First-principles data

crystal & functional & remark & result \\
\hline
reaction IrF6* + H* → IrF5* + HF* on the Ir(211) surface & harmonic transition-state theory on rev-vdW-DF2 & this method missed its lab check on barriers; only an estimate, as no saddle converged & 200 °C forward rate constant per site at unit coverages, log10(k/s⁻¹) 4.1; 300 °C forward rate constant per site at unit coverages, log10(k/s⁻¹) 5.9; 400 °C forward rate constant per site at unit coverages, log10(k/s⁻¹) 7.3; log10 of the backward rate constant in site⁻¹ s⁻¹ at 300 °C and unit coverages -1.2 \\
surface reaction CH3NC_ads → CH2NC_ads + H_ads on single-crystal Mo(110) & harmonic transition-state theory on optB88-vdW//rev-vdW-DF2 & the same calculation in rev-vdW-DF2 missed its lab check on barriers & log10(k_1/s⁻¹), forward step, T = 200 °C 3.2; log10(k_1/s⁻¹), forward step, T = 300 °C 4.8; log10(k_1/s⁻¹), forward step, T = 400 °C 6.0; log10 of the backward rate constant in site⁻¹ s⁻¹ at 300 °C and unit coverages 4.9 \\
elementary step CHOH* + * → HCO* + H* on Mo3Si(110) with Si termination & harmonic transition-state theory on RPBE//rev-vdW-DF2 & - & log10(k_1/s⁻¹), forward step, T = 200 °C 7.8; log10(k_1/s⁻¹), forward step, T = 300 °C 8.8; log10(k_1/s⁻¹), forward step, T = 400 °C 9.5; log10 of the backward rate constant in site⁻¹ s⁻¹ at 300 °C and unit coverages 7.8 \\
the reaction (Cp)* → CHCHCHCHCH* on N/Ti-terminated TiN(100) & harmonic transition-state theory on r2SCAN+rVV10//rev-vdW-DF2 & the same calculation in rev-vdW-DF2 missed its lab check on barriers & log10(k_1/s⁻¹), forward step, T = 200 °C -12.7; log10(k_1/s⁻¹), forward step, T = 300 °C -8.3; log10(k_1/s⁻¹), forward step, T = 400 °C -5.3; log₁₀ of the backward rate constant k_b (s⁻¹) at 300 °C 10.0 \\